Computed values

RPBE//rev-vdW-DF2 run on the reaction Al(CH3)F2* → Al(CH3)F* + F* on Mo(110) finished: activation barrier from the adsorbed reactant = 0.60 eV, energy of the transition state relative to the gas-phase reactant = -0.48 eV
optB88-vdW//rev-vdW-DF2 run on CH₃CO(ads) → CH₃(ads) + CO(ads) on Ru(101̄5) (remark: the same calculation in rev-vdW-DF2 missed its lab check) finished: activation barrier from the adsorbed reactant = 0.72 eV